| crystal | space group | case | functional | remark | result |
|---|---|---|---|---|---|
| amorphous indium gallium zinc oxide with an atomic ratio of In:Ga:Zn = 1:3:6 | - | Zn atom (with a share of the trapped electrons; neighbours O at 1.94, 2.02 and 2.49 Å; nearest metal Zn at 2.49 Å; 4.71 Å from the defect) at an O vacancy holding one H (charge -1; as H on metal; the missing O was bonded to 1 In and 2 Zn; nearest metals Zn at 1.8 Å, In at 2.1 Å, Zn at 2.8 Å, Zn at 2.8 Å and Zn at 3.0 Å) | r2SCAN ΔSCF | not checked against measurements; a learned potential made the glass; it may ionize in a larger cell; metals trap two of the electrons, and in HSE06 such forms are almost never as stable as charge +1; without the cell's charged background, about 0.2 eV higher per unit of positive charge | Zn 2p BE shift vs. mean Zn BE of the defect-free film -0.33 eV |
| CHC on Ru(0001) with 11.8 preadsorbed O atoms per nm² | - | slab cell with a surface area of 1.02 nm² | RPBE//rev-vdW-DF2 | the same calculation in rev-vdW-DF2 missed its lab check on clean surfaces | formation energy w.r.t. CH4(g) + H2(g) 4.47 eV; adsorption energy difference from the bare surface (positive if weaker) 1.89 eV |
| tetragonal (P42/nmc) phase of Hf0.5Zr0.5O2 doped with Ga on 12.5% of cation sites, with 3.12% of the O sites vacant for charge compensation | - | film constrained in plane to the (111) net of the polar phase, biaxially strained by +2%, own lowest-energy orientation, alloy modeled by one Hf14Zr14Ga4O62 SQS | r2SCAN+rVV10 | this method missed its lab check; the tetragonal cell is distorted, and is tetragonal only on average | mean strain-clamped static permittivity, electronic plus ionic 30.7; static permittivity normal to the film at fixed strain, with its fourfold axis at about 55° to the film's normal 30.9; smallest principal static relative permittivity, strain-clamped 20.2; intermediate principal static κ at fixed strain 32.2; maximum principal value of the clamped static dielectric tensor (constant strain) 39.7 |
| gaseous Ti(O)H2 | - | name: dihydridooxotitanium | ωB97M-V//ωB97X-D3(BJ) | - | Ti 3d weight in the excess-electron MO of the relaxed anion 77 %; Ti 4s weight in the excess-electron MO of the relaxed anion 17 %; RMS radius of the excess-electron orbital in the relaxed anion 1.4 Å |
| CuAl2 | I4/mcm | - | r2SCAN | - | frozen-ion bulk modulus K (uniform strain) 113 GPa |
| amorphous Ga-Zn-O with Ga:Zn = 5:1 | - | O atom (neighbours Ga at 1.84 Å (which has 4 O), Ga at 1.85 Å (4 O), Ga at 2.15 Å (5 O)), sample 1, generated by quenching, no defect introduced | r2SCAN | not checked against measurements; a learned potential made the glass | ΔEB(O 1s, initial state) with respect to the pristine-film O average -0.23 eV |
| HfO2 in the tetragonal P42/nmc phase with 6.25% aluminum and 6.25% tantalum substitution on the cation sublattice | - | film constrained in plane to the (001) net of the polar phase, biaxially strained by 0%, own lowest-energy orientation, alloy modeled by one Hf28Al2Ta2O64 SQS | r2SCAN | the same calculation in r2SCAN+rVV10 missed its lab check; the tetragonal cell is distorted, and is tetragonal only on average | mean strain-clamped static permittivity, electronic plus ionic 23.0; strain-clamped static relative permittivity normal to the film, fourfold axis perpendicular to the film normal 27.4; smallest principal static relative permittivity, strain-clamped 16.3; intermediate principal static κ at fixed strain 25.1; maximum principal value of the clamped static dielectric tensor (constant strain) 27.8 |
| gaseous GeH2(NMe2)⁻ | - | singlet, anion of: (dimethylamido)dihydridogermanium | ωB97X-D3(BJ) | - | shortest Ge–H bond length (central atom to ligand) 1.610 Å; longest center-to-ligand Ge–H distance 1.634 Å; internuclear separation R(Ge–N) 1.952 Å; bond angle ∠(H–Ge–H) 93 deg; minimum bond angle θ(H–Ge–N) 95 deg; θ_max(H–Ge–N) 96 deg |
| initially clean Ge(100)-p(2×2) with buckled dimers after adsorption of 6.3 HCl molecules per nm² | - | removal of one surface atom as GeCl4(g), 1.28 nm² slab cell | RPBE//r2SCAN+rVV10 | not checked against measurements; a rebuilt layer, which a real surface needn't reach; an upper bound | minimum removal energy over the sites sampled, any ligands coming from the surface 0.91 eV |
| diamond cubic Si | Fd-3m | Fe on Si's site, charge 0, spin 2, about Cs symmetry, nucleus: Si with 3 Si at 2.33 to 2.37 Å and 1 Fe at 2.39 Å, 2.39 Å from the atom with the most spin, mean of 2 alike | PBEsol on HSE06 geometries | not a gapped ground state in this method | net spin within the atom's Voronoi cell 0.097 electrons |
| wurtzite GaN | P63mc | Pb_Ga center, ground-state structure at each charge state q | HSE06 | not checked against measurements | change in defect formation energy at -1.5% volumetric strain under hydrostatic deformation, charge state +1, Fermi level at the VBM 188 meV; change in defect formation energy at +1.5% volumetric strain under hydrostatic deformation, charge state +1, Fermi level at the VBM -182 meV; formation energy at -2% (001) biaxial strain relative to the unstrained crystal, charge state +1, Fermi level at the valence band maximum 454 meV; formation energy at +2% (001) biaxial strain relative to the unstrained crystal, charge state +1, Fermi level at the valence band maximum -288 meV; ΔEf (q = +1, EF = E_VBM) at -1% strain under uniaxial stress along [100] 112 meV; ΔEf (q = +1, EF = E_VBM) at +1% strain under uniaxial stress along [100] -39 meV |
| aqueous [Ga(C6H5N3)(H2O)5]³⁺ | - | octahedral, singlet, ligand bound by 1 ring N, protonated at ring N; ligand, in any protonation state: benzotriazole | B3LYP-D4/C-PCM with no outer waters | - | maximum harmonic frequency ω_max 3788 1/cm |
| rock-salt YS | - | - | PBEsol + Boltzmann transport | the same calculation in r2SCAN missed its lab check; the mean free path is too short for Boltzmann transport to be reliable | electron mean free path λ at 295 K, from the ρλ product and the phonon-limited resistivity 5.28 nm; current-weighted electron mean free path at 295 K 5.40 nm |
| amorphous InGaZnO4 | - | O atom (bonded to 1 In, 1 Ga and 1 Zn; 2.80 Å from the defect) at an O vacancy holding one H (charge -1; as H on metal; the missing O was bonded to 1 In, 1 Ga and 1 Zn; nearest metals Ga at 1.4 Å, In at 1.7 Å, Zn at 2.2 Å, Zn at 3.3 Å and In at 3.5 Å) | LAK on r2SCAN geometries | such values missed their lab check; a learned potential made the glass; metals trap two of the electrons, and in HSE06 such forms are almost never as stable as charge +1 | ¹⁷O NMR quadrupolar coupling parameter C_Q 4.46 MHz |
| a shorted capacitor of polar (Pca21) HfO2 (001) between Ti-ended TiN(111) electrodes | - | 8 cation planes thick, rock-salt TiN strained to fit the film, abrupt single-domain model, polarization counted from cubic fluorite, planes counted from the interface that the polarization points away from | r2SCAN+rVV10 | not checked against measurements | Fermi-level density of states of cation layer 7 0.019 per eV per cation; Fermi-level density of states of cation layer 8 0.29 per eV per cation |
| H/4H-SiC(0001) (one H on every first-layer Si) | - | reaction Si-H* + Hf(NMe2)4 → Si-NMe2* + HfH(NMe2)3 (Hf(NMe2)4 = tetrakis(dimethylamido)hafnium), in-plane cell area 0.98 nm² | HSE06-D3(BJ)//r2SCAN+rVV10 | not checked against measurements; on the hexagonally stacked one of this polytype's two terraces | ΔEr for non-interacting reactants going to non-interacting products 0.70 eV |